Simulation summary

DFT (LDA) gives cubic ZrCu₄Ga (F4̄3m) an atomic volume of 13 Å³/atom. r2SCAN-L predicts that trigonal PbHgSe₂ (P3m1) has an atomic volume of 31 Å³/atom.